DFT (r2SCAN) predicts that CrZrTi$_2$S$_6$ (R3) has a logarithmic volume derivative of the magnetic moment of 1.26 and a bulk modulus of elasticity of 89.0 GPa.